PBEsol run on NbMoN2 (P-6m2, #187), pressurized to 10 GPa finished: density of states within about 0.2 eV of the Fermi level = 0.419 states/eV per atom, mean Fermi velocity = 5.174 10⁵ m/s